Formula, Space group, Functional, Bulk modulus [GPa]
trigonal YScAlN3, P3m1, DFT-PBE, 190